[rev-vdW-DF2] CO₂ on CO-precovered Ru(0001) (9.8 CO/nm²), 1.02 nm² cell (remark: this method missed its lab check on clean surfaces; it binds differently on the clean surface): change in adsorption energy from the clean surface (positive if weaker) = 0.02 eV
[rev-vdW-DF2] HI adsorbed on O-precovered Mo(110) with 10.7 O atoms per nm², 1.12 nm² cell (remark: this method missed its lab check on clean surfaces; an adsorbed state may be short-lived; the layer has a lower arrangement that the search missed): change in adsorption energy from the clean surface (positive if weaker) = 0.07 eV